[HSE06 + spin-orbit coupling] WAl5 (P6322, hexagonal), valence-band holes: 900 K Seebeck coefficient when doped to 1e+18 carriers per cubic centimeter = -1 μV/K, 900 K Seebeck coefficient when doped to 1e+19 carriers per cubic centimeter = -1 μV/K, 900 K Seebeck coefficient when doped to 1e+20 carriers per cubic centimeter = -1 μV/K, 900 K Seebeck coefficient when doped to 1e+21 carriers per cubic centimeter = -1 μV/K
[r²SCAN+rVV10] Cu(001) on top of LiTaO3(11−20) (remark: this method failed a lab check: a work of adhesion's change between two substrates): ideal work of separation = 0.84 J m⁻², interfacial work of adhesion (bounded above by 2γ of the metal) = 0.84 J m⁻², contact angle (CA) = 126 °